Within LAK on r2SCAN geometries, an O atom (bonded to 4 Zn; 2.84 Å from the defect) at an O vacancy with one H 2.8 Å away (charge -1; as H on metal; the missing O was bonded to 1 Ga and 2 Zn; the metals nearest to the vacant site are Zn at 1.5 Å, Ga at 1.6 Å, Zn at 1.9 Å, Zn at 3.2 Å and Zn at 3.5 Å) in amorphous Ga-Zn oxide (Ga:Zn = 1:5) (remark: such values missed their lab check; a learned potential made the glass; metals trap two of the electrons, and in HSE06 such forms are almost never as stable as charge +1; the sign means little, as η is near 1) is found to have a quadrupole coupling C_Q of ¹⁷O of -2.06 MHz.

An O atom (bonded to 1 In, 1 Ga and 1 Zn; 3.65 Å from the defect) at an O vacancy (charge +2; the missing O was bonded to 2 In and 1 Ga; nearest metals In at 2.3 Å, In at 2.3 Å, Ga at 3.2 Å, Ga at 3.3 Å and Ga at 3.3 Å) in amorphous In-Ga-Zn oxide (In:Ga:Zn = 1:1:2) was studied in HSE06 on r2SCAN geometries (remark: such values missed their lab check; a learned potential made the glass; includes a lasting rearrangement of the glass), where its quadrupole coupling C_Q of ¹⁷O equals 4.04 MHz.

Within HSE06 on r2SCAN geometries, an O atom (bonded to 4 Zn; 3.60 Å from the defect) at interstitial H (charge +1; as a hydroxyl; nearest metals Zn at 2.3 Å, Zn at 2.4 Å, Zn at 2.5 Å, Zn at 2.5 Å and Zn at 2.8 Å) in amorphous In-Zn mixed oxide with a molar In-to-Zn ratio of 1:5 (remark: such values missed their lab check; a learned potential made the glass) is found to have a quadrupole coupling C_Q of ¹⁷O of -1.41 MHz.

Within HSE06 on r2SCAN geometries, an O atom (bonded to 2 Ga and 1 Zn; to 1 In, 2 Ga and 1 Zn without the defect; 2.59 Å from the defect) at interstitial H (charge -1; as a hydroxyl; nearest metals Zn at 2.4 Å, Ga at 2.5 Å, In at 2.6 Å, Zn at 2.7 Å and Zn at 2.7 Å) in amorphous In-Ga-Zn oxide (In:Ga:Zn = 1:4:1) (remark: such values missed their lab check; a learned potential made the glass; it may ionize in a larger cell; metals trap two of the electrons, and in HSE06 such forms are almost never as stable as charge +1) is found to have a quadrupole coupling C_Q of ¹⁷O of 1.64 MHz.

Within LAK on r2SCAN geometries, an O atom (bonded to 2 In and 1 Zn; to 3 In and 1 Zn without the defect; 3.85 Å from the defect) at an O vacancy (charge 0; the missing O was bonded to 3 In; nearest metals In at 2.1 Å, In at 2.2 Å, In at 2.8 Å, In at 3.6 Å and In at 3.6 Å) in amorphous InGaZnO_x (In/Ga/Zn molar ratio 10/1/1) (remark: such values missed their lab check; a learned potential made the glass; it may ionize in a larger cell; includes a lasting rearrangement of the glass) is found to have a quadrupole coupling C_Q of ¹⁷O of 3.74 MHz.

An O atom (bonded to 1 Ga and 2 Zn; 3.32 Å from the defect) at interstitial H (charge +1; as a hydroxyl; nearest metals Zn at 2.4 Å, Ga at 2.4 Å, Ga at 2.6 Å, Zn at 2.6 Å and Ga at 2.8 Å) in amorphous Ga-Zn mixed oxide with a molar Ga-to-Zn ratio of 2:1 was studied in LAK on r2SCAN geometries (remark: such values missed their lab check; a learned potential made the glass; includes a lasting rearrangement of the glass), where its quadrupole coupling C_Q of ¹⁷O equals 4.38 MHz.

Within LAK on r2SCAN geometries, an O atom (bonded to 1 Ga and 3 Zn; 3.06 Å from the defect) at an O vacancy (charge 0; the missing O was bonded to 1 Ga and 2 Zn; nearest metals Zn at 1.3 Å, Ga at 1.6 Å, Ga at 2.8 Å, Zn at 2.9 Å and Zn at 3.4 Å) in amorphous In-Ga-Zn oxide (In:Ga:Zn = 1:3:6) (remark: such values missed their lab check; a learned potential made the glass; the sign means little, as η is near 1) is found to have a quadrupole coupling C_Q of ¹⁷O of 2.73 MHz.

An O atom (bonded to 2 Ga and 1 Zn at 1.87 to 1.98 Å) in amorphous Ga-Zn mixed oxide with a molar Ga-to-Zn ratio of 5:1 (melt-quench model no. 8, without defects) was studied in LAK on r2SCAN geometries (remark: such values missed their lab check; a learned potential made the glass), where its quadrupole coupling C_Q of ¹⁷O equals -2.62 MHz.

Within LAK on r2SCAN geometries, an O atom (bonded to 2 In and 1 Ga; 2.80 Å from the defect) at interstitial H (charge -1; as H on metal; nearest metals Zn at 1.6 Å, In at 2.0 Å, In at 2.7 Å, Ga at 3.1 Å and In at 3.4 Å) in amorphous InGaZnO_x (In/Ga/Zn molar ratio 3/1/1) (remark: such values missed their lab check; a learned potential made the glass; usually not the lowest form at this charge) is found to have a quadrupole coupling C_Q of ¹⁷O of 4.77 MHz.

An O atom (bonded to 2 In and 1 Ga; 3.43 Å from the defect) at an O vacancy (charge +2; the missing O was bonded to 3 Ga; nearest metals Ga at 2.2 Å, Ga at 2.5 Å, Ga at 2.6 Å, Ga at 2.8 Å and Ga at 3.1 Å) in amorphous In-Ga mixed oxide with a molar In-to-Ga ratio of 2:1 was studied in LAK on r2SCAN geometries (remark: such values missed their lab check; a learned potential made the glass; the structure isn't a minimum in HSE06), where its quadrupole coupling C_Q of ¹⁷O equals 4.41 MHz.

An O atom (bonded to 2 In and 2 Zn; 3.83 Å from the defect) at interstitial H (charge -1; as a hydroxyl; nearest metals Zn at 2.7 Å, In at 2.7 Å, Zn at 2.8 Å, Zn at 3.1 Å and Zn at 3.1 Å) in amorphous In-Zn oxide (In:Zn = 1:2) was studied in r2SCAN (remark: such values missed their lab check; a learned potential made the glass; it may ionize in a larger cell; metals trap two of the electrons, and in HSE06 such forms are almost never as stable as charge +1; includes a lasting rearrangement of the glass), where its quadrupole coupling C_Q of ¹⁷O equals 2.88 MHz and its field-gradient asymmetry η equals 0.31.

Within LAK on r2SCAN geometries, an O atom (bonded to 2 In, 1 Ga and 1 Zn at 1.96 to 2.21 Å) in amorphous InGaZnO_x (In/Ga/Zn molar ratio 4/1/1) (melt-quench model no. 6, without defects) (remark: such values missed their lab check; a learned potential made the glass) is found to have a quadrupole coupling C_Q of ¹⁷O of -1.06 MHz.

Within HSE06 on r2SCAN geometries, an O atom (bonded to 3 Ga; 3.62 Å from the defect) at an O vacancy (charge +2; the missing O was bonded to 3 Ga; nearest metals Ga at 2.3 Å, Ga at 2.3 Å, Ga at 2.5 Å, Ga at 3.1 Å and Ga at 3.1 Å) in Ga2O3 in the amorphous phase (remark: such values missed their lab check; a learned potential made the glass) is found to have a quadrupole coupling C_Q of ¹⁷O of 3.55 MHz.

Within r2SCAN with semicore states, an O atom (bonded to 1 In and 2 Ga at 1.84 to 2.32 Å) in amorphous In-Ga mixed oxide with a molar In-to-Ga ratio of 1:2 (melt-quench model no. 3, without defects) (remark: such values missed their lab check; a learned potential made the glass) is found to have a quadrupole coupling C_Q of ¹⁷O of 4.98 MHz.

An O atom (bonded to 2 Ga and 1 Zn; to 2 Ga and 2 Zn without the defect; 3.43 Å from the defect) at an O vacancy (charge +2; the missing O was bonded to 2 Ga and 1 Zn; nearest metals Zn at 2.1 Å, Ga at 2.1 Å, Ga at 2.5 Å, Ga at 3.1 Å and Ga at 3.7 Å) in amorphous Ga-Zn mixed oxide with a molar Ga-to-Zn ratio of 1:1 was studied in LAK on r2SCAN geometries (remark: such values missed their lab check; a learned potential made the glass; includes a lasting rearrangement of the glass; the sign means little, as η is near 1), where its quadrupole coupling C_Q of ¹⁷O equals 3.59 MHz.

Within r2SCAN, an O atom (bonded to 2 In and 1 Zn; to 3 In and 1 Zn without the defect; 2.21 Å from the defect) at interstitial H (charge -1; as H on metal; nearest metals In at 1.8 Å, In at 2.2 Å, Zn at 2.8 Å, In at 3.2 Å and Ga at 3.4 Å) in amorphous InGaZnO_x (In/Ga/Zn molar ratio 3/2/1) (remark: such values missed their lab check; a learned potential made the glass; usually not the lowest form at this charge) is found to have a quadrupole coupling C_Q of ¹⁷O of 5.36 MHz and a field-gradient asymmetry η of 0.49.